Simulation summary

| compound | space group | system | functional | remark | DOS near E_F (about ±0.2 eV) [states/eV per atom] |
|---|---|---|---|---|---|
| MgAgBi | P4/nmm | (001) surface, 20.6 Å film | EV93 | - | 0.233 |
| Pt2Pd7 (10-10) surface | P-62m, No. 189 | 6.6 Å film | HISS | - | 0.947 |
| CaZn2AlSi (100) surface | I-4m2, No. 119 | 10.0 Å film | r2SCAN | - | 0.341 |
| Hf4TaN4 (001) surface | I4/m, No. 87 | 4.5 Å film | SCAN+rVV10 | - | 0.462 |
| Ti7Nb3 (010) surface | C2/m, No. 12 | 9.2 Å film | PBEsol | - | 1.701 |
| Y2Hf2N3 (001) surface | C2/m, No. 12 | 16.4 Å film | LDA | - | 0.478 |
| PtGaSi | - | film with its surfaces parallel to the (101) planes, about 10 Å thick (on the ordered crystal's own axes), with In for the outermost Ga | PBEsol | doubtful | 0.458 |
| LaAg2Sn (10-10) surface | P63/mmc, No. 194 | 12.4 Å film | HSE06 | - | 0.496 |